First-principles data

Compound, System, Functional, Remark, Energy barrier for migration along [2-1-10] of the pair formed by Ga on a Ru site and a Ru vacancy [eV], Energy barrier for migration along [01-10] of the pair formed by Ga on a Ru site and a Ru vacancy [eV]
Ga diffusion along the coincidence interface of Ru(0001) with Ti-terminated TiN(111), "matched at 16:13 surface cells, rotated by 13.9°, TiN strained by 0.3% and 0.3%", RPBE, the same calculation in r2SCAN missed its lab check; an idealized interface, 2.01, 2.01